Calculated properties

* amorphous Ga-Zn oxide (Ga:Zn = 1:1), O atom (neighbours Ga at 1.84 Å (which has 3 O), Ga at 1.88 Å (4 O), Zn at 2.01 Å (3 O); 2.56 Å from the defect) at an O vacancy holding one H (charge 0; as H on metal; the missing O was bonded to 2 Ga and 2 Zn; nearest metals Zn at 1.8 Å, Ga at 2.1 Å, Zn at 2.6 Å, Ga at 2.8 Å and Zn at 3.1 Å): HSE06 on r2SCAN geometries (remark: a learned potential made the glass; it may ionize in a larger cell; this form is never the stable one in HSE06) site-projected s spin magnetisation (PAW sphere) 0.009 electrons, p component of the local spin magnetization in the PAW sphere 0.042 electrons
* InGaZnO4 with an amorphous structure, In atom (neighbours O at 2.10, 2.16, 2.21 and 2.24 Å; H at 2.16 Å; nearest metal Zn at 2.79 Å; 1.94 Å from the defect) with the most spin in its sphere at an O vacancy holding one H (charge 0; as H on metal; the missing O was bonded to 3 In and 1 Zn; nearest metals Zn at 1.8 Å, In at 1.9 Å, In at 2.3 Å, In at 2.3 Å and Ga at 3.5 Å): HSE06 on r2SCAN geometries (remark: a learned potential made the glass; it may ionize in a larger cell; this form is never the stable one in HSE06) site-projected s spin magnetisation (PAW sphere) 0.157 electrons, p component of the local spin magnetization in the PAW sphere 0.073 electrons, d-orbital spin population in the atom's PAW sphere 0.007 electrons
* a-InGaZnO (In:Ga:Zn = 4:1:1), In atom (neighbours O at 2.04, 2.06, 2.11, 2.22 and 2.23 Å; nearest metal Ga at 3.09 Å; 3.73 Å from the defect) at an O vacancy with one H 2.9 Å away (charge 0; as H on metal; the missing O was bonded to 3 In and 1 Zn; the metals nearest to the vacant site are In at 2.1 Å, In at 2.2 Å, Zn at 2.3 Å, In at 2.3 Å and In at 3.6 Å): r2SCAN (remark: a learned potential made the glass; it may ionize in a larger cell; this form is never the stable one in HSE06) site-projected s spin magnetisation (PAW sphere) 0.008 electrons, p component of the local spin magnetization in the PAW sphere 0.004 electrons, d-orbital spin population in the atom's PAW sphere 0.001 electrons
* Ga-Zn-O in the amorphous phase (Ga:Zn at. ratio 2:1), O atom (neighbours Ga at 1.90 Å (which has 3 O), Ga at 1.93 Å (5 O), Zn at 2.12 Å (4 O), Ga at 2.14 Å (5 O); 3.04 Å from the defect) at an O vacancy holding one H (charge 0; as H on metal; the missing O was bonded to 2 Ga and 2 Zn; nearest metals Ga at 1.8 Å, Ga at 2.0 Å, Zn at 2.1 Å, Zn at 2.7 Å and Zn at 2.8 Å): HSE06 on r2SCAN geometries (remark: a learned potential made the glass; this form is never the stable one in HSE06) site-projected s spin magnetisation (PAW sphere) 0.010 electrons, p component of the local spin magnetization in the PAW sphere 0.063 electrons
* a-InGaZnO (In:Ga:Zn = 2:1:3), In atom (neighbours O at 2.11, 2.20, 2.20, 2.26, 2.31 and 2.34 Å; nearest metal Zn at 3.20 Å; 4.17 Å from the defect) at an O vacancy with one H 2.9 Å away (charge 0; as H on metal; the missing O was bonded to 3 In; the metals nearest to the vacant site are In at 2.1 Å, In at 2.5 Å, In at 2.6 Å, Ga at 2.7 Å and Ga at 3.1 Å): LAK on r2SCAN geometries (remark: a learned potential made the glass; the structure isn't a minimum in HSE06; it may ionize in a larger cell; this form is never the stable one in HSE06) site-projected s spin magnetisation (PAW sphere) 0.005 electrons, p component of the local spin magnetization in the PAW sphere 0.002 electrons, d-orbital spin population in the atom's PAW sphere 0.000 electrons
* Ga-Zn-O in the amorphous phase (Ga:Zn at. ratio 5:1), Ga atom (neighbours O at 1.83, 1.87, 1.90 and 1.99 Å; nearest metal Ga at 2.92 Å; 2.13 Å from the defect) at an O vacancy (charge +1; the missing O was bonded to 3 Ga; nearest metals Ga at 1.9 Å, Ga at 2.1 Å, Ga at 2.9 Å, Ga at 3.0 Å and Zn at 3.5 Å): r2SCAN (remark: a learned potential made the glass; this form is never the stable one in HSE06) site-projected s spin magnetisation (PAW sphere) 0.015 electrons, p component of the local spin magnetization in the PAW sphere 0.021 electrons, d-orbital spin population in the atom's PAW sphere 0.008 electrons
* Ga2O3 with an amorphous structure, H atom (neighbours Ga at 1.66 Å (which has 4 O), Ga at 2.15 Å (4 O); nearest O at 2.47 and 2.52 Å) at an O vacancy holding one H (charge 0; as H on metal; the missing O was bonded to 3 Ga; nearest metals Ga at 2.0 Å, Ga at 2.1 Å, Ga at 2.1 Å, Ga at 3.0 Å and Ga at 3.2 Å): r2SCAN (remark: a learned potential made the glass; this form is never the stable one in HSE06) site-projected s spin magnetisation (PAW sphere) 0.001 electrons
* a-InGaZnO (In:Ga:Zn = 3:2:1), O atom (neighbours Zn at 1.96 Å (which has 3 O), In at 2.12 Å (5 O), In at 2.25 Å (5 O), In at 2.26 Å (6 O); 2.36 Å from the defect) at an O vacancy holding one H (charge 0; as H on metal; the missing O was bonded to 1 In, 1 Ga and 2 Zn; nearest metals Zn at 1.9 Å, Ga at 1.9 Å, Zn at 2.4 Å, In at 2.4 Å and Ga at 2.6 Å): r2SCAN (remark: a learned potential made the glass; this form is never the stable one in HSE06) site-projected s spin magnetisation (PAW sphere) 0.004 electrons, p component of the local spin magnetization in the PAW sphere 0.053 electrons